r²SCAN+D3(BJ) predicts that a two-dimensional structure of trigonal NiSe2 (space group P-3m1) (layer count 1) has a theoretical E_gap of 0.20 eV.